Simulation summary

Within r2SCAN+rVV10, an F atom (bonded to Al of the surface) of the adsorbed product of the step MoF6 → MoF5* + F* on bare α-Al2O3(0001) (coverage 0.73 per nm²) (remark: the product may have lower forms) is found to have an adsorbate–surface F–Al bond length of 1.67 Å and a perpendicular height above the outermost heavy atom of the adsorbate-free substrate of 2.3 Å.